At the r2SCAN+rVV10 level, Bi$_2$La$_4$Te (space group I$\bar{4}$2d) shows a total magnetic moment per atom of 0.00 μB per atom.
At the r2SCAN+rVV10 level, SnPb$_3$ (space group P$\bar{4}$m2) shows a total magnetic moment per atom of 0.00 μB per atom.
According to DFT (r2SCAN), In$_2$Mg$_3$S$_6$ (space group C2/m) has a total magnetic moment per atom of 0.00 μB per atom.
At the r2SCAN+rVV10 level, Sn$_2$Te$_3$ (space group C2/m) shows a total magnetic moment per atom of 0.00 μB per atom.
At the r2SCAN+rVV10 level, Ni$_4$Sc$_3$Si$_4$ (space group Immm) shows a total magnetic moment per atom of 0.00 μB per atom.
At the r2SCANh level, rubidium hexatitanate (space group C2/m) shows a total magnetic moment per atom of 0.00 μB per atom.
According to DFT (r2SCAN), LaSr$_2$Si$_4$ (space group Immm) has a total magnetic moment per atom of 0.00 μB per atom.
At the r2SCAN+rVV10 level, Ga4SnAs2Se (space group I-42m) shows a total magnetic moment per atom of 0.00 μB per atom.
At the r2SCAN+rVV10 level, Li2CdSnS4 (space group Pmn21) shows a total magnetic moment per atom of 0.00 μB per atom.
At the DFT (r2SCAN) level, GaBe$_2$Ti$_2$ (space group P4/mbm) shows a total magnetic moment per atom of 0.00 μB per atom.
According to r2SCAN+rVV10, Ag2CdSiSeS3 (space group Pmn21) has a total magnetic moment per atom of 0.00 μB per atom.
According to DFT (r2SCAN), Mg$_3$GeN$_3$ (space group R$\bar{3}$) has a total magnetic moment per atom of 0.00 μB per atom.
According to HSE06+D3, CdI2-type magnesium bromide has a total magnetic moment per atom of 0.00 μB per atom.
At the DFT (r2SCAN) level, Zn$_3$Mg$_2$Sr (space group Cmcm) shows a total magnetic moment per atom of 0.00 μB per atom.
At the DFT (r2SCAN) level, In$_3$RuY$_4$ (space group P4/mmm) (remark: the magnetic order is undecided) shows a total magnetic moment per atom of 0.05 μB per atom.
According to r2SCAN+rVV10, BaCs$_2$Br$_4$ (space group I$\bar{4}$2d) has a total magnetic moment per atom of 0.00 μB per atom.
At the DFT (r2SCAN) level, SnPd$_2$Se$_3$ (space group P$\bar{3}$m1) shows a total magnetic moment per atom of 0.00 μB per atom.
According to DFT (r2SCAN), Ge$_2$Te$_3$ (space group P$\bar{1}$) has a total magnetic moment per atom of 0.00 μB per atom.
At the DFT (r2SCAN) level, Mn2CoB2 (space group Cmmm) shows a total magnetic moment per atom of 1.39 μB per atom.
According to r2SCAN+U, SnFeNaO$_4$ (space group Pmc2$_1$) has a total magnetic moment per atom of 0.00 μB per atom.
According to r2SCANh, langasite-type BNGS has a total magnetic moment per atom of 0.00 μB per atom.
According to DFT (r2SCAN), TaRhO$_4$ (space group I4$_1$md) has a total magnetic moment per atom of 0.00 μB per atom.
At the r2SCAN+U level, FeCu$_2$Na$_3$O$_6$ (space group C2/m) (remark: the magnetic order is undecided) shows a total magnetic moment per atom of 0.42 μB per atom.
According to DFT (r2SCAN), tetragonal tungsten bronze Nb$_5$Ba$_3$O$_{15}$ has a total magnetic moment per atom of 0.00 μB per atom.